When Al4LaCa (space group F-43m) is calculated with PBEsol, the electronic density of states near the Fermi level (within about 0.2 eV) is 0.644 states/eV per atom. We ran HSE06 on ZrIrNiSn (space group R3m) (+2.4% uniaxial strain along [11-20]) and found that its calculated E_g is 0.00 eV.